Mn₄MgO₈ [R-3m]; r2SCAN+U; in-plane (ab) electron effective mass: 2.5 mₑ
AlPdHf₄ [I422]; r²SCAN; 5d-projected electron count per Hf site in the occupied bands: 3.0; Hf 5d-band center vs. EF (occupied states): -1.55 eV; 4d-projected electron count per Pd site in the occupied bands: 9.1; Pd 4d-band center vs. EF (occupied states): -4.25 eV; 3p-projected electron count per Al site in the occupied bands: 2.5; Al 3p-band center vs. EF (occupied states): -2.60 eV